Q: What does r2SCAN meta-GGA give for the (010) surface of Ca2Pd2Bi (space group C2/c) (5.6 Å film)?
A: The mean distance to the nearest neighbour is 2.737 Å, the distance between the film's outermost nuclei is 4.557 Å and the shortest distance between two atoms is 2.632 Å.

Q: What does HSE06 hybrid DFT give for a neutral missing Pd atom (V_Pd) (next to 2 Au, 8 Pd and 2 Zn) in AuPd₆Zn (space group P4/mmm) (32-atom cell)?
A: The density of states within about 0.4 eV of the Fermi level is 0.535 states/eV per atom.

Q: What does HSE06 hybrid DFT give for the (010) surface of MgCuInTe3 (space group Cm) (6.6 Å film)?
A: The surface energy is 0.3 J/m2.

Task: estimate the r2SCAN meta-GGA result for Co₂PtW(100) (space group I4̄m2) (7.3 Å film).
Answer: work function 4.9 eV

Q: What does HSE06 hybrid DFT give for Cl₅Cs₂GeI (space group I4mm)?
A: The formation energy is -1.4 eV/atom.

Task: estimate the r²SCAN+D3(BJ) result for AlPtRuTi(110) (space group P4mm) (4.4 Å film).
Answer: density of states within about 0.2 eV of the Fermi level 0.628 states/eV per atom

Task: estimate the r²SCAN+rVV10 result for a neutral H interstitial (Hᵢ) in Li₂MnO₆Te (space group C2) (30-atom cell, from the pure elements) (remark: doubtful: it includes the strain energy of another functional's geometry).
Answer: formation energy -0.5 eV

Q: What does r2SCAN meta-GGA give for Ga incorporated on the B sublattice (Ga_B) (next to 3 As and 1 P) in AsB₃In₃P₅ (space group P3m1) (1 in 9)?
A: The density of states within about 0.4 eV of the Fermi level is 0.069 states/eV per atom.

Task: estimate the HISS+SOC result for a (100) film of SrTiN2 (about 10 Å thick).
Answer: calculated smallest direct gap 3.035 eV

Task: estimate the HSE06 hybrid DFT result for Fe₄Ni₅Pt₃ (space group Amm2).
Answer: density of states within about 0.4 eV of the Fermi level 0.273 states/eV per atom, spin polarisation near the Fermi level -43.07 % and largest spin moment on one atom 3.538 μB

Task: estimate the PET-OMat-S (machine-learned potential) result for a neutral Ca interstitial (Caᵢ) in BiCa₂Na₃O₆ (space group Fddd) (24-atom cell, from the pure elements).
Answer: formation energy -2.0 eV

Q: What does r2SCAN meta-GGA give for LiORb(100) (space group Pnma) (9.7 Å film)?
A: The ionization energy is 2.4 eV.

Q: What does DFT (PBEsol) give for α-dilithium oxide?
A: The lattice constant a is 4.580 Å.
In the lab, it shows a = 4.63 Å (cF12).

Task: estimate the vdW-DF-C09 result for Mo substituting for Hf (site 3 of 4) in Hf7C2N5 (space group I4/mmm) (14.3% Mo).
Answer: density of states within about 0.4 eV of the Fermi level 0.321 states/eV per atom

Q: What does r2SCAN meta-GGA give for F₆LuRb₃ (space group C2/m)?
A: The volume is 21 Å³/atom.

Q: What does optB88-vdW give for O incorporated on the N sublattice (O_N) in CNP₂V₄ (space group P3̄m1) (1 in 4) (remark: doubtful: it includes the strain energy of another functional's geometry)?
A: The substitution energy is -0.8 eV.